DFT results

r2SCAN gives TaV₃Pt₄ (Fmm2) a density of 15.82 g/cm3, a nearest-neighbor distance averaged over all atoms of 2.662 Å, a unit-cell edge length a of 5.413 Å, a lattice parameter b of 8.918 Å, a length of lattice vector c of 9.691 Å and a mean V–neighbor distance (12 nearest neighbors) of 2.739 Å. HSE06 predicts that Mg₆STeSe₄ (C2/m) has a density of 4.140 g/cm3, a nearest-neighbor distance averaged over all atoms of 2.665 Å, a unit-cell edge length a of 6.736 Å, a lattice parameter b of 11.67 Å, a length of lattice vector c of 6.718 Å and a lattice angle β of the conventional cell of 109.3 degrees. r2SCAN gives MnFeZnAl (Pmmm) a density of 6.421 g/cm3, a nearest-neighbor distance averaged over all atoms of 2.626 Å, a mean Fe–neighbor distance (12 nearest neighbors) of 2.649 Å and a mean Mn–neighbor distance (12 nearest neighbors) of 2.649 Å. HSE06 gives Lu₂ScCuO₆ (P1̄) a density of 7.755 g/cm3, a nearest-neighbor distance averaged over all atoms of 1.996 Å, a unit-cell edge length a of 3.370 Å, a lattice parameter b of 5.259 Å, a length of lattice vector c of 6.837 Å and a mean Lu–neighbor distance (6 nearest neighbors) of 2.261 Å. PBEsol gives Fe₂Ni₃Al₃ (Amm2) a density of 6.664 g/cm3, a nearest-neighbor distance averaged over all atoms of 2.427 Å, a unit-cell edge length a of 3.978 Å, a lattice parameter b of 8.039 Å, a length of lattice vector c of 5.746 Å and a mean Fe–neighbor distance (8 nearest neighbors) of 2.459 Å. r2SCAN predicts that Zn₄Sn₄AsP₅Sb₂ (P1) has a density of 5.037 g/cm3, a nearest-neighbor distance averaged over all atoms of 2.453 Å, a unit-cell edge length a of 7.147 Å, a lattice parameter b of 7.151 Å, a length of lattice vector c of 8.270 Å and a mean As–neighbor distance (4 nearest neighbors) of 2.558 Å. PBEsol gives U₃RuRh₂Sn₃ (P6̄) a density of 12.65 g/cm3, a nearest-neighbor distance averaged over all atoms of 2.785 Å, a unit-cell edge length a of 7.231 Å, a length of lattice vector c of 3.993 Å, a mean Ru–neighbor distance (9 nearest neighbors) of 2.863 Å and a mean Rh–neighbor distance (9 nearest neighbors) of 2.857 Å. PBEsol predicts that Pb₆S₂TeSe₃ (Cm) has a density of 8.190 g/cm3, a nearest-neighbor distance averaged over all atoms of 3.014 Å, a unit-cell edge length a of 22.37 Å, a lattice parameter b of 4.309 Å, a length of lattice vector c of 7.457 Å and a lattice angle β of the conventional cell of 109.4 degrees.